Calculated properties

Formula  Symmetry  Theory  Result
Ga<sub>3</sub>O<sub>2</sub>Sc<sub>9</sub>  P-3m1  DFT-r2SCAN  Wulff shape elongation 1.02; equilibrium morphology flatness 1; Wulff-averaged surface energy 1.315 J/m²; 5 nm particle formation energy -1.082 eV/atom; Wulff shape sphericity Ψ 0.96
Hf<sub>3</sub>Se<sub>2</sub>  I4/mmm  rev-vdW-DF2  Wulff shape elongation 1; equilibrium morphology flatness 5.27; largest {hkl} Wulff area fraction 73 %; Wulff-averaged surface energy 0.57 J/m²; 5 nm particle formation energy -0.803 eV/atom; Wulff shape sphericity Ψ 0.61